MgZnO2 [Cm], Cm order with 50% unlike pairs | MACE-MPA-0 (machine-learned potential) | formation energy from the elements: -2.17 eV/atom
SiGe [P3m1] | LDA | electron effective mass m*: 0.32 m₀
NiTi [Pmma], at p = 9 GPa | PBE (remark: doubtful: it includes the strain energy of another functional's geometry) | relative enthalpy ΔH (vs. CsCl-type): -32.07 meV per atom
As₂Br₂PtTa [Pm] | PBE+D3(BJ) | atomic volume: 22.3 Å³ per atom
InGaAl4As6 [P3m1] | GLLB-SC | electron effective mass m*: 0.11 m₀
Zn4TeSSe2 [P3m1], +2% biaxial strain in the (0001) plane | r2SCAN | hole effective mass (harmonic mean over directions): 0.326 m₀ | elastic strain energy: 7.104 meV per atom | average in-plane stress (σxx + σyy)/2 (tensile > 0): 2.420 GPa
Ga5P2As2Sb [R3m] | MACE-MPA-0+D3(BJ) (machine-learned potential) | formation energy from the elements: -0.28 eV/atom
FeMnNi₅Pd [Amm2], uniaxial [010] strain of -2.4% | PBE | lattice parameter a: 3.647 Å | cell length b: 7.068 Å | unit cell dimension c: 7.342 Å | ρ: 8.962 g/cc | nearest-neighbor distance averaged over all atoms: 2.489 Å | min. Fe–1NN distance: 2.456 Å
AlC₄SiTi₆ [P6̄m2], ε_biax = -2.25% in the (0001) plane, all other strains zero | vdW-DF-C09 | N(E) within ~0.4 eV of EF: 0.309 states/eV per atom
InNdOS [P4/nmm] | PBEsol | formation energy from the elements: -1.87 eV/atom
MoReS₄ [P6̄m2], at p = 0.5 GPa | rev-vdW-DF2 | N(E) within ~0.2 eV of EF: 0.605 states/eV per atom
Al₃GaO₈Zn₂ [Cm], (010)-plane biaxial strain: -1.5% | LDA | electron effective mass m*: 0.33 m₀